First-principles data

| Formula | System | Functional | Remark | Energy of the initial state relative to the neutral site alone and NH3 in the gas [eV] | Energy of the transition state relative to the neutral site alone and NH3 in the gas [eV] | Energy of the final state relative to the neutral site alone and NH3 in the gas [eV] |
|---|---|---|---|---|---|---|
| pristine In–O bond near the a-SiO₂/a-InGaZnO₄ interface (structural model 2) | 0.4 Å into the amorphous SiO2 from interface 1, total charge 0, reaction: In-O + NH3 → In-NH2 + H-O | HISS | one path at one site in one model; the bonds that change differ from those named; may include a change elsewhere in the stack; not checked against measurements | -0.43 | 2.75 | 2.59 |